| Formula | Symmetry | Case | Functional | Result |
|---|---|---|---|---|
| Cs$_2$RbNbOF$_5$ | No. 107 | -1% biaxial strain in the (100) plane | DFT-LDA | density of states within about 0.2 eV of the Fermi level 0.534 states/eV per atom; energy relative to the unstrained cell 0.830 meV/atom; mean in-plane stress, positive in tension -0.715 GPa |
| Cu$_3$Ge | No. 221 | at 9 GPa | DFT (PBEsol) | density 9.393 g/cm³; mean distance to the nearest neighbour 2.543 Å; mean distance from the Cu site to its first shell of neighbours 2.599 Å |